At the DFT-r2SCAN level, hexagonal Sc3PdPtIn3 (P-6) shows a single-crystal elastic constant C11 of 161 GPa, a single-crystal elastic constant C12 of 74.9 GPa, a single-crystal elastic constant C13 of 68.8 GPa, a single-crystal elastic constant C33 of 123 GPa and a single-crystal elastic constant C44 of 52.5 GPa.